We ran DFT (r2SCAN) on intermetallic Zr$_5$Sn$_4$ (No. 193) and found that its average second-order on-site IFC of Zr atoms is 138 N/m and its average second-order on-site IFC of Sn atoms is 142 N/m.
We ran DFT (r2SCAN) on Cu$_2$SiSe$_3$ (No. 36) and found that its average second-order on-site IFC of Cu atoms is 65 N/m, its average second-order on-site IFC of Si atoms is 209 N/m and its average second-order on-site IFC of Se atoms is 150 N/m.
We ran r2SCAN+rVV10 on the barium aluminum phosphide Ba$_3$Al$_2$P$_4$ (No. 62) and found that its average second-order on-site IFC of Ba atoms is 64 N/m, its average second-order on-site IFC of Al atoms is 149 N/m and its average second-order on-site IFC of P atoms is 116 N/m.
When Mg$_2$OS (No. 59) is calculated with DFT (r2SCAN), the average second-order on-site IFC of Mg atoms is 138 N/m, the average second-order on-site IFC of O atoms is 206 N/m and the average second-order on-site IFC of S atoms is 107 N/m.
We ran DFT (r2SCAN) on Ge2ON2 (Imm2) and found that its average second-order on-site IFC of Ge atoms is 510 N/m, its average second-order on-site IFC of O atoms is 292 N/m and its average second-order on-site IFC of N atoms is 379 N/m.
We ran r2SCAN+rVV10 on LaCoSi (P4/nmm) and found that its average second-order on-site IFC of La atoms is 117 N/m, its average second-order on-site IFC of Co atoms is 159 N/m and its average second-order on-site IFC of Si atoms is 167 N/m.
We ran r2SCAN+rVV10 on the cadmium zinc selenide Cd$_4$ZnSe$_5$ (No. 160) and found that its average second-order on-site IFC of Cd atoms is 96 N/m, its average second-order on-site IFC of Zn atoms is 77 N/m and its average second-order on-site IFC of Se atoms is 121 N/m.
We ran DFT (r2SCAN) on rubidium hexafluorobismuthate (No. 148) and found that its average second-order on-site IFC of Rb atoms is 28 N/m, its average second-order on-site IFC of Bi atoms is 669 N/m and its average second-order on-site IFC of F atoms is 124 N/m.
We ran DFT (r2SCAN) on CaTeO4 (Pbcn) and found that its average second-order on-site IFC of Ca atoms is 118 N/m, its average second-order on-site IFC of Te atoms is 763 N/m and its average second-order on-site IFC of O atoms is 237 N/m.
We ran DFT (r2SCAN) on CaAg2ZnF8 (P-1) and found that its average second-order on-site IFC of Ag atoms is 220 N/m, its average second-order on-site IFC of Ca atoms is 139 N/m, its average second-order on-site IFC of Zn atoms is 163 N/m and its average second-order on-site IFC of F atoms is 93 N/m.
When the scandium manganese germanide ScMnGe (No. 189) is calculated with DFT (r2SCAN), the average second-order on-site IFC of Sc atoms is 109 N/m, the average second-order on-site IFC of Mn atoms is 111 N/m and the average second-order on-site IFC of Ge atoms is 139 N/m.
When cadmium hexacyanoosmate(II) (No. 162) is calculated with DFT (r2SCAN), the average second-order on-site IFC of Cd atoms is 101 N/m, the average second-order on-site IFC of Os atoms is 632 N/m, the average second-order on-site IFC of C atoms is 699 N/m and the average second-order on-site IFC of N atoms is 598 N/m.